LDA predicts that the V-Os-Al compound VOs2Al in Fm-3m, cubic (remark: without LO-TO splitting) has an ω_max(Γ) of 357 cm^-1.
PET-OMat-S (machine-learned potential) gives the Zr-Ti compound ZrTi in Pm-3m, cubic (lattice fixed to that of ZrRh) (remark: without LO-TO splitting) an ω_max(Γ) of 240 cm^-1.